{"compound": "gaseous IrOF", "system": "name: fluorooxoiridium", "method": "binary-encounter-Bethe (BEB) theory on G0W0 levels//ωB97X-D3(BJ)", "remark": "not checked against measurements", "electron-impact total ionization cross section (TICS) at 12 eV [Å²]": 0.279, "electron-impact total ionization cross section (TICS) at 15 eV [Å²]": 1.01, "electron-impact total ionization cross section (TICS) at 20 eV [Å²]": 2.60, "electron-impact total ionization cross section (TICS) at 30 eV [Å²]": 5.02, "electron-impact total ionization cross section (TICS) at 50 eV [Å²]": 7.19, "electron-impact total ionization cross section (TICS) at 70 eV [Å²]": 7.88}
{"compound": "H3PO4(aq) cleavage of Si-O in Si(CH2CH2CF3)(OH)2-OSiH3, a model cluster for a low-k film or a monolayer of silane", "system": "second alternative to the lowest reaction path found, via an associative mechanism, 3 extra explicit waters, c(etchant) = 1 mol/L", "method": "r²SCAN-D4/SMD//B3LYP-D4", "remark": "this method missed its lab check", "largest free energy barrier at 25 °C measured from the reactants or any preceding minimum [kJ mol⁻¹]": 81.8}